Computed values

Compound	Symmetry	Case	Method	Result	experimental value
SiGe	P$\bar{6}$m2	pressure: 0.5 GPa	PBE	lattice constant a 3.943 Å; unit-cell parameter c 13.03 Å; ρ 3.812 g cm⁻³; mean nearest-neighbour distance 2.417 Å; minimum first-shell coordination distance d$_{min}$ of Si 2.388 Å; longest Si bond length in the first coordination shell 2.437 Å	-
stannite Cu2HgSnSe4	I-42m	-	r2SCAN	lattice constant a 5.868 Å; unit-cell parameter c 11.48 Å; ρ 6.402 g cm⁻³; mean nearest-neighbour distance 2.474 Å; minimum first-shell coordination distance d$_{min}$ of Hg 2.688 Å; longest Hg bond length in the first coordination shell 2.688 Å	a = 5.818 Å (tetragonal), density = 6.531 g/cm³ (stannite, 300 K, X-ray)
CsCoCrF$_7$	Cmcm	-	PBE+U	lattice constant a 6.386 Å; unit cell dimension b 12.62 Å; unit-cell parameter c 7.882 Å	-
anti-CdI2-type tantalum hemicarbide	-	(0001) plane strained biaxially by -2%	PBEsol	lattice constant a 3.036 Å; unit-cell parameter c 4.982 Å; ρ 15.62 g cm⁻³; mean nearest-neighbour distance 2.163 Å; minimum first-shell coordination distance d$_{min}$ of C 2.163 Å; longest C bond length in the first coordination shell 2.163 Å	unstrained Ta2C (Mo2C type, pseudohexagonal, P-3m1): a = 3.104, c = 4.941 Å; unstrained Ta2C (P-3m1): density = 15.1 g/cm³ (298 K)